DFT results

Formula	Case	Theory	Remark	Infrared intensity (per cell, field normal to the surface) [km/mol]
(101) surface of α-cristobalite SiO2 with 4.9 Q³ silanols/nm²	band of the Si-O stretch of OH bonded to Si (mixed with the motion of the slab's own bonds; the higher in wavenumber of 2 such; one mode per cell) at the reacting site after the step Mg-O-H* + HfCl4 → Mg-O-HfCl3* + HCl (earlier: MgCp2 binds at O-H and loses Cp as CpH, then H2O replaces the grafted group's Cp with OH, releasing CpH), cell area 1.6 nm²	rev-vdW-DF2	not checked against measurements; the product may have lower forms	6.8